When the [1-10]-oriented step edge on the (110) face of nickel monoaluminide (NiAl) in Pm-3m ((4 4 -1) vicinal, 11.4 Å terraces, step height 1 layer, no reconstruction, 2nd-lowest-energy edge termination (PBEsol, midpoint μ), min. CN = 7 at Ni, Al deficit 0.5 atoms/period vs bulk + terraces, reported site: Ni with CN = 13 (r_cut = 2.98 Å)) is calculated with DFT-PBEsol, the outward relaxation perpendicular to the vicinal surface relative to the bulk-terminated position is 0.08 angstrom, the average change from bulk in the lengths of bonds to neighboring atoms is 0.3 % and the centre of the occupied d band (ε_d − E_F) is -2.04 eV.

When the reaction SiH4(g) → SiH3* + H* (dissociative adsorption; SiH3 goes to the In adatom and H to the In rest atom) at an adatom and the nearest rest atom (bare In and bare In) on clean InN(0001)-(2×2) with In adatoms (1.30 nm² supercell) is calculated with transition-state theory on rev-vdW-DF2//r2SCAN+rVV10 (remark: r2SCAN+rVV10 missed its lab check on barriers; other bonds change too), the common logarithm of the rate constant in s⁻¹ for the adsorbed reactant to cross the barrier at 400 °C is 9.2, the common logarithm of the rate constant in s⁻¹ for the adsorbed reactant to cross the barrier at 550 °C is 9.5 and the common logarithm of the rate constant in s⁻¹ for the adsorbed reactant to cross the barrier at 700 °C is 9.7.

When ruthenium (Ru) in P63/mmc (biaxial tension, ε_xx = ε_yy, σ_zz = 0, z ⊥ (10-10)) is calculated with DFT-r2SCAN, the ΔV/V_0 at 0.8% biaxial strain is 1.1 %, the ΔV/V_0 at 2% biaxial strain is 2.8 % and the ΔV/V_0 at 4% biaxial strain is 5.7 %.

We ran DFT-r2SCAN on an O atom (bonded to 3 In; to 4 In without the defect; 3.84 Å from the defect) at interstitial H (charge -1; as H on metal; nearest metals In at 1.7 Å, Ga at 2.9 Å, In at 2.9 Å, Ga at 3.4 Å and Ga at 3.5 Å) in low-density a-InGaZnO4 (ρ = 5.53 g/cm³) (remark: not checked against measurements; a learned potential made the glass; usually not the lowest form at this charge; includes a lasting rearrangement of the glass; without the cell's charged background, about 0.2 eV higher per unit of positive charge; with the core hole its sign may differ) and found that its initial-state chemical shift of the O 1s binding energy from its mean in the defect-free film is -0.51 eV and its initial-state O 1s core-level shift (CLS) from the same atom's binding energy in the pristine structure is -0.05 eV.

We ran HSE06-D3(BJ)//r2SCAN+rVV10 on the reaction Ti* + 4 F* + 4 Hhfac(g) → Ti vacancy + Ti(hfac)4(g) + 4 HF(g) at a top Ti atom (originally bonded to 4 O and 2 F) on fluorinated anatase TiO2(101) (10.3 F nm⁻²) (1.16 nm² supercell) (remark: r2SCAN+rVV10 missed its lab check on which materials etch) and found that its net reaction energy per atom removed is 4.66 eV.

We ran r2SCAN-D4//ωB97X-D3(BJ) on the gas-phase dissociative electron attachment e⁻ + InMe(hfac) → In(hfac) + CH3⁻ (hfac: hexafluoroacetylacetonato) (remark: not checked against measurements) and found that its minimum energy thermochemically required for the reaction at 0 K is 0.79 eV.

When a Ge atom (in Ge2H5; bonded to 2 H and Ge, and to 3 Cu of the surface) of reacted Ge2H6 (split into Ge2H5 (on Cu) and H (on Cu)) on adsorbate-free Cu(111) (areal coverage of 1.14 per square nanometer) is calculated with r2SCAN ΔSCF on r2SCAN+rVV10 geometries (remark: its lab check passed, but had no case like this; a 3p hole stands in for the 3d one; other products may be lower), the Ge 3d5/2 BE (vs. E_F, one-point calibration to experiment) is 29.33 eV.

We ran RPA+rSE@PBEsol//r2SCAN+rVV10 on AlMe2Cl adsorbed on Si(100)-(2×1), with one NH2 and one H on each dimer, and every NH2 on the same side of the row (coverage 0.85 per nm², intact) (remark: not checked against measurements; counts from the monomer, though the vapour can be largely dimers) and found that its E_slab+ads − E_slab − E_ads,free is -1.63 eV.

We ran r2SCAN+rVV10 on a tetragonal KNbO3(001) thin film (space group P4mm) with gold (001) top and bottom electrodes shorted together (17 cation planes thick, ending in KO, fcc Au strained to fit the film, abrupt single-domain model, at the interface that the polarization points away from) (remark: not checked against measurements) and found that its film–electrode spacing, measured from the outermost cations to the first electrode plane is 2.63 angstrom, its interface-plane rumpling on the electrode side is 0.61 angstrom, its Bader charge per unit area of the electrode half nearer the interface is 1.41 e/nm², its average net charge on the film's outermost oxygen atoms from Bader analysis is -1.08 e and its maximum height of the film's O atoms above its outermost cation plane is 0.27 angstrom.

When the transition state of the gas-phase protolysis Pt(acac)2 + HCOOH → Pt(HCOO)(acac) + Hacac (singlet path; Hacac: acetylacetone (enol), acac: acetylacetonate) is calculated with ωB97X-D3(BJ), the imaginary-mode wavenumber (magnitude) is 251 cm-1 and the Hirshfeld group charge Q of the atoms originating from the first reactant is -0.13 e.

When copper at the Σ9 (114)[1-10] symmetric tilt grain boundary in fcc rhodium (one impurity atom per 1.23 nm²) is calculated with DFT-PBEsol (remark: only its sign in r2SCAN was checked against measurements; the fracture surfaces are metastable), the Rice-Wang ΔW_sep per solute, no solute migration to a better surface site after cleavage (< 0 embrittling) is -0.37 eV.

When a pair of neutral P and Fe atoms in vacuum (pair energy minus the sum of the isolated-atom energies, lowest state found) is calculated with scalar-relativistic PBE0 (remark: not checked against measurements), the interatomic potential energy U(r) at r = 1.1 Å is 35.27 eV, the interatomic potential energy U(r) at r = 1.2 Å is 21.79 eV, the interatomic potential energy U(r) at r = 1.3 Å is 13.10 eV, the interatomic potential energy U(r) at r = 1.4 Å is 7.362 eV, the interatomic potential energy U(r) at r = 1.5 Å is 3.703 eV and the interatomic potential energy U(r) at r = 1.6 Å is 1.354 eV.

When the reaction SiH2I2* → SiH2I* + I* on Si-terminated PtSi(011) (axes b < a < c) precovered with 6.3 Cl per nm² (supercell area of 1.58 nm²) is calculated with RPBE//rev-vdW-DF2 (remark: the barrier may be too high, as the path starts above the reactants' lowest state; the layer rearranges into a higher form than its reference, and a lower one may exist), the apparent activation barrier, referenced to the gas-phase reactant is 3.04 eV.

When the gas-phase silylation reaction AlH(CH3)2 + SiH4 → AlH(SiH3)(CH3) + CH4 is calculated with ωB97X-D3(BJ), the reacting Al-C bond length in reactant 1 is 1.95 angstrom, the Al–C Mayer bond order in the first reactant (reacting bond) is 1.06, the Al partial charge in the first reactant (Hirshfeld scheme) is 0.55 e, the r(H-Si) for the reacting bond of reactant 2 is 1.48 angstrom and the H-Si Mayer BO (reacting bond, reactant 2) is 0.96.

When a C atom (in C2H8NSi; bonded to 2 H, N and C) of the adsorbed product of the step O-SiH2(NEt2)* → O-SiH2(NHEt)* + CH2=CH2 (earlier: SiH2(NEt2)2 binds at O-H and loses NEt2 as HNEt2) on α-cristobalite SiO2(101) with 4.9 single silanols per nm² (coverage 0.61 per nm²) is calculated with HSE06 ΔSCF on r2SCAN+rVV10 geometries (remark: not checked against measurements; the product may have lower forms), the core-level C 1s binding-energy shift (relative to C bonded to 2 H, N and C in gaseous SiH2(NEt2)2) is 0.52 eV.

When the reaction Si(nPr)(OMe)3 → C6H15O3Si* + H* (by C-H scission, with the H going to the surface's N; Si(nPr)(OMe)3 = trimethoxy(propyl)silane) on pristine TiN(100) (surface cell area 1.16 nm²) is calculated with r2SCAN+rVV10 (remark: this method missed its lab check on barriers; crowded by its periodic images), the E_TS − E_IS, with the adsorbed state as initial state (IS) is 1.45 eV and the apparent barrier (transition state vs. separated reactants) is -0.86 eV.

When diethyl sulfide adsorbed on amorphous HfO2 surface with an OH density of 6.7 nm⁻² (surface cell area 1.19 nm²) is calculated with transition-state theory on rev-vdW-DF2//r2SCAN+rVV10 (remark: not checked against measurements; one patch of a glass that a learned potential made), the Arrhenius parameter E_a of molecular desorption at 250 °C is 0.92 eV, the log10 of the rate constant for non-dissociative desorption in s⁻¹ at 150 °C is 5.9, the log10 of the rate constant for non-dissociative desorption in s⁻¹ at 250 °C is 8.0, the log10 of the rate constant for non-dissociative desorption in s⁻¹ at 350 °C is 9.4 and the log10 of the rate constant for non-dissociative desorption in s⁻¹ at 450 °C is 10.4.

We ran rev-vdW-DF2 on an adlayer of RhCp on Si-terminated MnP-type RhSi(011) (axes b < a < c) (supercell area of 1.58 nm²) (remark: not checked against measurements) and found that its E_f per adsorbate at 0.6 nm⁻² (average, referenced to Rh(s), CH4(g) and H2(g)) is 4.45 eV, its E_f per adsorbate at 1.3 nm⁻² (average, referenced to Rh(s), CH4(g) and H2(g)) is 4.44 eV, its E_f per adsorbate at 1.9 nm⁻² (average, referenced to Rh(s), CH4(g) and H2(g)) is 4.43 eV, its E_f per adsorbate at 2.5 nm⁻² (average, referenced to Rh(s), CH4(g) and H2(g)) is 4.40 eV, its E_f per adsorbate at 3.2 nm⁻² (average, referenced to Rh(s), CH4(g) and H2(g)) is 4.67 eV and its E_f per adsorbate at 3.8 nm⁻² (average, referenced to Rh(s), CH4(g) and H2(g)) is 4.96 eV.

We ran RPBE-D3(0) on r2SCAN+rVV10 geometries on one He atom on free-standing pristine monolayer 1T-PtSe2 (remark: r2SCAN+rVV10 missed its lab check on the few such cases measured) and found that its energy of the physisorbed state relative to the separated adsorbate and surface is -0.018 eV.

When the reaction C (second layer) + Si (top layer) → C (top layer) + Si (second layer) (direct exchange between the top two layers; the two bonded atoms swap places directly, with no adatom or vacancy to help) on chlorine-covered silicon (001)-2×1 surface with its in-plane lattice parameter changed by −3.0% (2.22 nm² supercell) is calculated with RPBE//r2SCAN+rVV10 (remark: not checked against measurements), the reaction energy (negative = exothermic) is 1.38 eV.

We ran ωB97M-V//ωB97X-D3(BJ) on gaseous AuCl2 (name: gold dichloride) (remark: a ground state's spin is unsure) and found that its energy of the optimised cation relative to the vertically ionised molecule is 0.00 eV.

When the P21/c monoclinic phase of HfO2 with Sc dopants on 3.12% of cation sites and Nb co-dopants on 3.12% (zero external stress, random alloy modelled by one Hf30ScNbO64 SQS) is calculated with DFT-HSE06 (remark: not checked against measurements), the minimum pseudocubic lattice parameter is 5.121 angstrom, the median of the three pseudocubic lattice parameters is 5.167 angstrom and the longest edge of the pseudocubic cell is 5.298 angstrom.

We ran optB88-vdW//rev-vdW-DF2 on SiHN(CH3)2* → SiN(CH3)2* + H* on C49 TiSi2(021) (Si-terminated, a < c < b setting) (remark: not checked against measurements) and found that its ΔE of reaction with adsorbates at infinite separation is -0.27 eV.

When the (10-10) IDB* in zinc oxide (ZnO) in P63mc (image separation of 31 Å) is calculated with TASK on r2SCAN geometries (remark: not checked against measurements; a shift away from the gap comes only from the repetition), the calculated narrowing of the energy gap E_g is 0.011 eV, the ΔE_VBM (E_VBM minus that of the perfect crystal) is 0.026 eV and the conduction band offset relative to the perfect crystal (positive upward) is 0.015 eV.

When interstitial Si in LuSi in Cmcm is calculated with PBEsol + dilute-defect thermodynamics (remark: not checked against measurements), the effective defect formation energy in the stoichiometric compound at low temperature is 3.16 eV.

When gaseous TiBr3 (name: titanium tribromide) is calculated with CCSD(T)//ωB97X-D3(BJ) (remark: not checked against measurements; a large triples correction), the adiabatic ionization energy (AIE) is 8.50 eV.

When a Zn atom (neighbours O at 1.97, 2.00, 2.10 and 2.18 Å; H at 1.70 Å; nearest metal In at 3.16 Å; 1.7 Å from the defect) at interstitial H (charge 0; as H on metal; nearest metals Zn at 1.7 Å, Zn at 2.0 Å, In at 2.9 Å, In at 3.0 Å and In at 3.2 Å) in amorphous multicomponent oxide with In, Ga and Zn cations in a mole ratio of 3:1:1 is calculated with HSE06 on r2SCAN geometries (remark: a learned potential made the glass; the structure isn't a minimum in HSE06; this form is never the stable one in HSE06), the s contribution to the local spin moment in the PAW sphere is 0.006 electrons, the on-site p spin magnetisation within the PAW radius is 0.025 electrons and the l = 2 spin population in the atom's PAW augmentation sphere is 0.053 electrons.

We ran DFT-r2SCAN on an In atom (with a share of the trapped electrons; neighbours O at 2.07, 2.17, 2.26 and 2.37 Å; nearest metal Ga at 2.65 Å; 1.45 Å from the defect) at an O vacancy (charge 0; the missing O was bonded to 1 In and 3 Ga; nearest metals In at 1.5 Å, Ga at 1.6 Å, Ga at 2.7 Å, Ga at 2.7 Å and Ga at 3.1 Å) in amorphous In-Ga-O with In:Ga = 1:1 (remark: not checked against measurements; a learned potential made the glass; includes a lasting rearrangement of the glass; with the core hole its sign may differ) and found that its initial-state chemical shift of the In 1s binding energy from its mean in the defect-free film is 0.09 eV and its initial-state In 1s core-level shift (CLS) from the same atom's binding energy in the pristine structure is -0.07 eV.

We ran scalar-relativistic LDA on a pair of neutral Br and Rb atoms in vacuum (pair energy minus the sum of the isolated-atom energies, lowest state found) (remark: not checked against measurements) and found that its interatomic potential energy U(r) at r = 0.7 Å is 645.4 eV, its interatomic potential energy U(r) at r = 0.8 Å is 397.6 eV, its interatomic potential energy U(r) at r = 0.9 Å is 258.9 eV, its interatomic potential energy U(r) at r = 1 Å is 173.7 eV, its interatomic potential energy U(r) at r = 1.1 Å is 117.7 eV and its interatomic potential energy U(r) at r = 1.2 Å is 80.10 eV.

When the gas-phase reaction Rh(allyl)(chd) + NH3 → Rh(NH2)(chd) + propene (chd: 1,3-cyclohexadiene) is calculated with transition-state theory on CCSD(T)//PBE0-D3(BJ) (remark: not checked against measurements; the barrier from the reactants' complex may be much higher), the log10 of the effective first-order rate constant in s⁻¹ for 100 Pa of coreactant at 200 °C is -6.9, the log10 of the effective first-order rate constant in s⁻¹ for 100 Pa of coreactant at 300 °C is -5.3 and the log10 of the effective first-order rate constant in s⁻¹ for 100 Pa of coreactant at 400 °C is -4.1.

When the electron-induced heterolytic cleavage GaFI → GaI⁺ + F⁻ in the gas phase is calculated with ωB97M-V//ωB97X-D3(BJ) (remark: not checked against measurements), the minimum energy thermochemically required for the reaction at 0 K is 8.97 eV.

We ran PBEsol on r2SCAN geometries on an added Pb atom in a-Si3N4 (midgap Fermi level) (remark: not checked against measurements; a learned potential made the glass; no lower charge was tried; the guest binds to a flaw of the glass in some cells) and found that its preferred charge state is 0.00 e.